[r2SCAN+U shifted to the HSE06 gap] MgV2O4 in P1: calculated excess of the optical onset over the energy gap = 0.26 eV, threshold energy for direct absorption of 10 per micrometer = 3.05 eV, α_direct at λ = 589 nm = 0.00 per μm, ideal PCE at 0.5 μm absorber thickness (direct transitions only) = 6.2 %
[DFT-r2SCAN] Sc₂Mg in P3̄m1, #164: occupation n_3d per Sc atom = 1.9, normalized first moment of the occupied Sc 3d projected density of states about EF = -0.94 eV
[r2SCAN shifted to the HSE06 gap] Rb₂CeW₃O₁₂ in R3̄m, #166: long-wavelength limit of the optical refractive index n∞ = 2.13, electronic part of the relative permittivity (εel) = 4.53, refractive index n (λ = 589 nm) = 2.23, long-wavelength birefringence = 0.087, optical birefringence at 589 nm = 0.102, constringence = 15
[DFT-r2SCAN] CaNi4As2 in R-3m: mean atoms-in-molecules (AIM) charge on Ca = 1.40 e, mean atoms-in-molecules (AIM) charge on Ni = 0.00 e, mean atoms-in-molecules (AIM) charge on As = -0.70 e